Simulation summary

[r²SCAN] Mo segregated at the Σ5 (310)[001] symmetric tilt grain boundary in fcc Cu, most stable site, one solute atom per 0.81 nm²: shortest Mo–Cu interatomic distance involving the solute = 2.65 Å, Bader charge on the Mo solute atom = 0.68 e, magnetic moment of the Mo solute (Hirshfeld) = 1.37 μB, molybdenum solute atomic volume from Voronoi analysis = 14.6 Å^3